DFT results

Cs2U3(HPO3)4(PO4)2 (C2/m) by r2SCAN+U -> electron effective mass me* along the b direction 6.9 m₀
CeAc2UO8 (P2/m) by r²SCAN -> effective electron mass in the c direction 4.4 m₀, electron effective mass me* along the b direction 4.5 m₀, effective electron mass along a* 5.1 m₀
C4H4O5N (P-1) by r2SCAN+rVV10 -> electron m* at 3° relative to [1−10] 6.7 m₀, electron m* at 8° relative to [110] 14 m₀
NaPdH2F8 (P-1) by r2SCAN+rVV10 -> effective electron mass at 10° to the b* axis 3.4 m₀, electron mass 8° off the a-axis 12 m₀
SrB2S4 (P2_1/c) by r²SCAN -> electron effective mass at 23° from the normal to the ab plane 1.4 m₀, electron effective mass me* along the b direction 2.1 m₀, electron mass 23° off the a-axis 2.3 m₀
Tl2GeOS2 (P-1) by r2SCAN+rVV10 -> effective electron mass at 24° to the b* axis 0.32 m₀, electron mass 17° off the a-axis 0.71 m₀, electron m* at 22° relative to [1−1−1] 1.2 m₀
Gd6RhCl10 (P-1) by r2SCAN+rVV10 -> electron mass 8° off the a-axis 5.6 m₀, electron m* at 21° relative to [011] 14 m₀, electron m* at 15° relative to [01−1] 26 m₀
CsTaVS5 (P-1) by r2SCAN+rVV10 -> electron effective mass along a 1.2 m₀, effective electron mass along a direction 23° from [010] 9.1 m₀, electron effective mass at 14° from the normal to the ab plane 20 m₀
Zn3As2O6 (Pbam) by r²SCAN -> electron effective mass along a 1.1 m₀, effective electron mass in the c direction 1.9 m₀, electron effective mass me* along the b direction 2.2 m₀
sodium hexachloroniobate (NaNbCl6) (P2_1/c) by r2SCAN+rVV10 -> electron mass 4° off the a-axis 4.9 m₀, electron effective mass me* along the b direction 7.6 m₀, electron effective mass at 4° from the normal to the ab plane 23 m₀
K2LiUTe4 (P2/m) by r2SCAN+rVV10 -> electron effective mass me* along the b direction 1.3 m₀, electron mass 4° off the a-axis 7.3 m₀
Sr2PbSe3 (Immm) by r2SCAN+rVV10 -> electron effective mass me* along the b direction 0.081 m₀, electron effective mass along a 1.6 m₀, effective electron mass in the c direction 3.7 m₀